{"compound": "Y2IrGe6", "space_group": "Cmce, No. 64", "method": "DFT (r2SCAN)", "mean Y Bader volume [Å3]": 15.5, "mean Ir Bader volume [Å3]": 23.0, "mean Ge Bader volume [Å3]": 20.7}
{"compound": "Ba4SrBr10", "space_group": "I4/m, No. 87", "method": "r2SCAN+rVV10", "mean Ba Bader volume [Å3]": 27.5, "mean Sr Bader volume [Å3]": 20.2, "mean Br Bader volume [Å3]": 39.7}
{"compound": "La4P3S", "space_group": "Cmmm, No. 65", "method": "r2SCAN+rVV10", "mean La Bader volume [Å3]": 22.4, "mean P Bader volume [Å3]": 32.3, "mean S Bader volume [Å3]": 29.8}
{"compound": "La2Ag", "space_group": "P4/mmm, No. 123", "method": "DFT (r2SCAN)", "mean La Bader volume [Å3]": 30.9, "mean Ag Bader volume [Å3]": 30.9}
{"compound": "Pd5PtSe12", "space_group": "C2/m", "method": "r2SCAN+rVV10", "mean Pd Bader volume [Å3]": 15.5, "mean Pt Bader volume [Å3]": 17.8, "mean Se Bader volume [Å3]": 23.8}
{"compound": "LaMgNiSi2", "space_group": "I-4m2, No. 119", "method": "DFT (r2SCAN)", "mean La Bader volume [Å3]": 21.6, "mean Mg Bader volume [Å3]": 5.6, "mean Ni Bader volume [Å3]": 17.4, "mean Si Bader volume [Å3]": 23.7}
{"compound": "Ba2CdBiAs", "space_group": "Cmc21, No. 36", "method": "r2SCAN+rVV10", "mean Ba Bader volume [Å3]": 30.7, "mean Cd Bader volume [Å3]": 26.0, "mean Bi Bader volume [Å3]": 49.1, "mean As Bader volume [Å3]": 41.7}
{"compound": "Cs2PtHg", "space_group": "P-3m1, No. 164", "method": "DFT (r2SCAN)", "mean Cs Bader volume [Å3]": 42.6, "mean Pt Bader volume [Å3]": 38.0, "mean Hg Bader volume [Å3]": 40.5}
{"compound": "Cs3Cd2PuBr9", "space_group": "P-3m1", "method": "r2SCAN+U", "mean Cs Bader volume [Å3]": 42.2, "mean Cd Bader volume [Å3]": 18.2, "mean Pu Bader volume [Å3]": 22.6, "mean Br Bader volume [Å3]": 40.5}
{"compound": "Ag4Ga5Al", "space_group": "P2/m, No. 10", "method": "DFT (r2SCAN)", "mean Ag Bader volume [Å3]": 18.2, "mean Ga Bader volume [Å3]": 17.1, "mean Al Bader volume [Å3]": 13.5}
{"compound": "Pb2Cu(OH)2Br3", "space_group": "I41/acd, No. 142", "method": "r2SCAN+rVV10", "mean Pb Bader volume [Å3]": 23.7, "mean Cu Bader volume [Å3]": 14.2, "mean O Bader volume [Å3]": 14.4, "mean H Bader volume [Å3]": 2.3, "mean Br Bader volume [Å3]": 33.7}
{"compound": "Tl3AgMn2Cl8", "space_group": "P-3m1, No. 164", "method": "r2SCAN+U+rVV10", "mean Tl Bader volume [Å3]": 33.0, "mean Ag Bader volume [Å3]": 18.3, "mean Mn Bader volume [Å3]": 13.6, "mean Cl Bader volume [Å3]": 31.3}